First-principles data

Task: estimate the HSE06 hybrid DFT result for ScInO3 [R-3, rhombohedral] (carriers: holes, level: amset-hse06, length: 16, thickness: 5, oxide: 1, gates: 2, supply: 0.7, off: -8).
Answer: pMOS SS 74 mV per decade, DIBL of the pFET 74 mV/V, longitudinal hole mobility μ_p in the channel 12.1 cm²/Vs and channel hole scattering rate Γ_POP due to polar optical phonons 59.5 per ps